Simulation summary

DFT (r2SCAN) predicts that Mn at the Σ5 [001] symmetric tilt grain boundary with (210) boundary plane in fcc Ir (Ir-site substitution, solute areal density 3.03 nm⁻²) has a shortest Mn-Ir contact of 2.82 Å, a QTAIM (Bader) atomic charge of the Mn solute of 1.04 e, a normal expansion relative to the clean grain boundary of 0.04 Å and a local magnetic moment on the Mn solute of 3.98 μ_B.